{"formula": "CeNiGa6", "sg": "P4/mmm, #123", "xc": "PBEsol", "a [Å]": 4.202, "lattice parameter c [Å]": 7.768}
{"formula": "lunar caustic", "sg": "R-3c, #167", "case": "Cd_Ag defect, 1 of 6 replaced", "xc": "r2SCAN", "a [Å]": 5.034, "lattice parameter c [Å]": 17.68, "average distance from the dopant site to its 6 nearest neighbors [Å]": 2.316, "lattice volume change on a per-atom basis [%]": -1.008}
{"formula": "W2MoVTe8", "sg": "P3m1, #156", "xc": "r2SCAN+rVV10", "a [Å]": 3.554, "lattice parameter c [Å]": 28.28}
{"formula": "TaTe5", "sg": "Cmcm, #63", "xc": "r2SCAN+D3(BJ)", "a [Å]": 3.784, "b-axis length [Å]": 14.25, "lattice parameter c [Å]": 13.94}
{"formula": "LaPd4Ga", "sg": "Cmmm, #65", "case": "Sn_Ga defect, Sn doping level: 12.5%", "xc": "r2SCAN", "a [Å]": 5.608, "b-axis length [Å]": 8.789, "lattice parameter c [Å]": 4.458, "average distance from the dopant site to its 8 nearest neighbors [Å]": 2.690, "lattice volume change on a per-atom basis [%]": 0.926}
{"formula": "wolframite indium orthoniobate", "case": "Lu_Nb defect, 1 of 4 replaced", "xc": "HSE06", "a [Å]": 4.819, "b-axis length [Å]": 5.892, "lattice parameter c [Å]": 5.290, "average distance from the dopant site to its 6 nearest neighbors [Å]": 2.179, "lattice volume change on a per-atom basis [%]": 4.204}
{"formula": "tantalum disulphide", "sg": "R-3m, #166", "case": "Sc_Ta defect, Sc doping level: 8.33%", "xc": "r2SCAN+D3(BJ)", "a [Å]": 3.393, "lattice parameter c [Å]": 18.09, "average distance from the dopant site to its 6 nearest neighbors [Å]": 2.521, "lattice volume change on a per-atom basis [%]": 1.680}
{"formula": "EuCuGa3", "sg": "I4mm, #107", "case": "Si_Ga defect (5-fold site), 1 of 15 replaced", "xc": "PBEsol", "remark": "not the ground state", "a [Å]": 4.169, "lattice parameter c [Å]": 10.39, "average distance from the dopant site to its 5 nearest neighbors [Å]": 2.539, "lattice volume change on a per-atom basis [%]": -0.763}
{"formula": "CoPt5", "sg": "P-62m, #189", "case": "Al_Pt defect (next to 2 Co and 10 Pt), 1 of 30 replaced", "xc": "r2SCAN", "a [Å]": 4.752, "lattice parameter c [Å]": 4.541, "average distance from the dopant site to its 12 nearest neighbors [Å]": 2.718, "lattice volume change on a per-atom basis [%]": -0.365}
{"formula": "BaAs2O6", "sg": "C2/c, #15", "xc": "r2SCAN", "a [Å]": 7.357, "b-axis length [Å]": 17.85, "lattice parameter c [Å]": 4.992}
{"formula": "LiAlSi2O6", "sg": "C222, #21", "case": "Ge_Al defect, 1 of 4 replaced", "xc": "HSE06", "a [Å]": 5.273, "b-axis length [Å]": 9.168, "lattice parameter c [Å]": 5.464, "average distance from the dopant site to its 4 nearest neighbors [Å]": 1.906, "lattice volume change on a per-atom basis [%]": 1.431}
{"formula": "SrCa2WN4", "sg": "Pmn21, #31", "case": "Ag_Sr defect, 1 of 4 replaced", "xc": "r2SCAN", "a [Å]": 7.715, "b-axis length [Å]": 6.357, "lattice parameter c [Å]": 5.608, "average distance from the dopant site to its 5 nearest neighbors [Å]": 2.585, "lattice volume change on a per-atom basis [%]": -1.854}